DFT results

r2SCAN+U gives LiNiAsO4 [Pnma] a mean net atomic charge of Li from Bader analysis of 0.91 e, a mean net atomic charge of Ni from Bader analysis of 1.39 e, a mean net atomic charge of As from Bader analysis of 2.77 e and a mean net atomic charge of O from Bader analysis of -1.27 e.
r2SCAN+rVV10 gives C12H8CaN2O6 [P21/c] a mean net atomic charge of Ca from Bader analysis of 1.68 e, a mean net atomic charge of C from Bader analysis of 0.44 e, a mean net atomic charge of O from Bader analysis of -1.10 e, a mean net atomic charge of N from Bader analysis of -0.70 e and a mean net atomic charge of H from Bader analysis of 0.13 e.
r2SCAN+U+rVV10 gives ordered VI1.5Br0.5 [C2/m] a mean net atomic charge of V from Bader analysis of 1.25 e, a mean net atomic charge of I from Bader analysis of -0.60 e and a mean net atomic charge of Br from Bader analysis of -0.69 e.
r2SCAN meta-GGA gives Rb2Ti6O13 [C2/m] a mean net atomic charge of Rb from Bader analysis of 0.87 e, a mean net atomic charge of Ti from Bader analysis of 2.32 e and a mean net atomic charge of O from Bader analysis of -1.21 e.
r2SCAN+U predicts that Ca2FeMoO6 [C2/m] has a mean net atomic charge of Ca from Bader analysis of 1.62 e, a mean net atomic charge of Fe from Bader analysis of 1.56 e, a mean net atomic charge of Mo from Bader analysis of 2.87 e and a mean net atomic charge of O from Bader analysis of -1.28 e.
r2SCAN+rVV10 gives C10H10Cl2N2 [C2/c] a mean net atomic charge of C from Bader analysis of 0.20 e, a mean net atomic charge of H from Bader analysis of 0.23 e, a mean net atomic charge of N from Bader analysis of -1.36 e and a mean net atomic charge of Cl from Bader analysis of -0.79 e.
r2SCAN meta-GGA predicts that ZnAu2PtBa6 [R3] has a mean net atomic charge of Ba from Bader analysis of 1.04 e, a mean net atomic charge of Pt from Bader analysis of -1.85 e, a mean net atomic charge of Au from Bader analysis of -1.52 e and a mean net atomic charge of Zn from Bader analysis of -1.37 e.
r2SCAN meta-GGA predicts that Co5MnTi4 [P4/mmm] has a mean net atomic charge of Ti from Bader analysis of 1.33 e, a mean net atomic charge of Mn from Bader analysis of 0.42 e and a mean net atomic charge of Co from Bader analysis of -1.15 e.
r2SCAN meta-GGA gives Pt2IrRh4Fe [P2/m] a mean net atomic charge of Fe from Bader analysis of 0.79 e, a mean net atomic charge of Rh from Bader analysis of -0.02 e, a mean net atomic charge of Ir from Bader analysis of -0.34 e and a mean net atomic charge of Pt from Bader analysis of -0.17 e.
r2SCAN meta-GGA gives Mn12Yb2P7 [P-6] a mean net atomic charge of Yb from Bader analysis of 1.42 e, a mean net atomic charge of Mn from Bader analysis of 0.60 e and a mean net atomic charge of P from Bader analysis of -1.44 e.
r2SCAN meta-GGA predicts that Al5Pt3Ba [Cmcm] has a mean net atomic charge of Ba from Bader analysis of 1.34 e, a mean net atomic charge of Pt from Bader analysis of -3.47 e and a mean net atomic charge of Al from Bader analysis of 1.81 e.
r2SCAN meta-GGA gives EuRbO2 [R-3m] a mean net atomic charge of Rb from Bader analysis of 0.81 e, a mean net atomic charge of Eu from Bader analysis of 1.98 e and a mean net atomic charge of O from Bader analysis of -1.39 e.
r2SCAN meta-GGA gives La4FeAg [C2/c] a mean net atomic charge of La from Bader analysis of 0.74 e, a mean net atomic charge of Fe from Bader analysis of -1.38 e and a mean net atomic charge of Ag from Bader analysis of -1.59 e.
r2SCAN meta-GGA gives Ga4Ba3Ge2 [C2/m] a mean net atomic charge of Ba from Bader analysis of 1.22 e, a mean net atomic charge of Ga from Bader analysis of -0.43 e and a mean net atomic charge of Ge from Bader analysis of -0.97 e.
r2SCAN meta-GGA predicts that Pd9Ta2Mg [P4/mmm] has a mean net atomic charge of Mg from Bader analysis of 1.60 e, a mean net atomic charge of Ta from Bader analysis of 1.62 e and a mean net atomic charge of Pd from Bader analysis of -0.54 e.
r2SCAN meta-GGA predicts that Y3Bi5O12 [I-43m] has a mean net atomic charge of Y from Bader analysis of 2.29 e, a mean net atomic charge of Bi from Bader analysis of 1.78 e and a mean net atomic charge of O from Bader analysis of -1.31 e.
r2SCAN+rVV10 gives BiSnY [Cmcm] a mean net atomic charge of Y from Bader analysis of 1.58 e, a mean net atomic charge of Sn from Bader analysis of -1.02 e and a mean net atomic charge of Bi from Bader analysis of -0.56 e.
r2SCAN meta-GGA predicts that Y5Fe2Ag2 [Cmce] has a mean net atomic charge of Y from Bader analysis of 1.41 e, a mean net atomic charge of Fe from Bader analysis of -1.86 e and a mean net atomic charge of Ag from Bader analysis of -1.67 e.
r2SCAN meta-GGA predicts that CoY2Sb [P21/m] has a mean net atomic charge of Y from Bader analysis of 1.55 e, a mean net atomic charge of Co from Bader analysis of -1.46 e and a mean net atomic charge of Sb from Bader analysis of -1.64 e.
r2SCAN meta-GGA gives Zn3Pt4Mn [I4/mmm] a mean net atomic charge of Mn from Bader analysis of 1.04 e, a mean net atomic charge of Pt from Bader analysis of -0.74 e and a mean net atomic charge of Zn from Bader analysis of 0.64 e.
r2SCAN meta-GGA gives LaS2H2Br [P21/m] a mean net atomic charge of La from Bader analysis of 2.01 e, a mean net atomic charge of H from Bader analysis of -0.03 e, a mean net atomic charge of S from Bader analysis of -0.62 e and a mean net atomic charge of Br from Bader analysis of -0.71 e.
r2SCAN+rVV10 gives LaSbTe [Pnma] a mean net atomic charge of La from Bader analysis of 1.64 e, a mean net atomic charge of Sb from Bader analysis of -0.51 e and a mean net atomic charge of Te from Bader analysis of -1.13 e.
r2SCAN meta-GGA predicts that Zn2Pt5Mn [I4/mmm] has a mean net atomic charge of Mn from Bader analysis of 1.13 e, a mean net atomic charge of Pt from Bader analysis of -0.49 e and a mean net atomic charge of Zn from Bader analysis of 0.66 e.
r2SCAN meta-GGA predicts that Ir2Te3 [R-3c] has a mean net atomic charge of Ir from Bader analysis of -0.34 e and a mean net atomic charge of Te from Bader analysis of 0.23 e.